Simulation summary

In7GaAs7Sb (space group Cm), neutral Ga interstitial, 32-atom cell, from the pure elements / DFT (PBEsol) / formation energy E_f 1.7 eV
Au₄In (space group C2/m), neutral antisite Au on the In sublattice (Au(In)), Au-rich limit, 30-atom supercell / DFT (PBEsol) / formation energy E_f 0.1 eV
AgCuHgGeTe₄ (space group I4̄), neutral antisite Te on the Ge sublattice (Te(Ge)), 32-atom simulation cell, with respect to the elemental phases / DFT (PBEsol) / formation energy E_f 1.3 eV
Y3Ni2AuIn3 (space group P31m), neutral O interstitial, 27-atom cell, from the pure elements / r2SCAN meta-GGA / formation energy E_f -4.3 eV
Sc₄ZnS₂ (space group Cmcm), neutral missing Zn atom (v(Zn)), 28-atom simulation cell, with respect to the elemental phases / r2SCAN meta-GGA / formation energy E_f 1.7 eV
Na₂LaBiTe₄ (space group P2/m), neutral missing Na atom (v(Na)) (site 2 of 2), 32-atom simulation cell, with respect to the elemental phases / GAM (remark: doubtful: it includes the strain energy of another functional's geometry) / formation energy E_f 2.2 eV
BaPbSn₂O₆ (space group Pmm2), neutral missing O atom (v(O)) (site 4 of 4), 40-atom simulation cell, with respect to the elemental phases / MACE-MPA-0 (machine-learned potential) / formation energy E_f 4.0 eV
CsCuS (space group Cmcm), neutral missing Cu atom (v(Cu)), 36-atom simulation cell, with respect to the elemental phases / r2SCAN meta-GGA / formation energy E_f 1.1 eV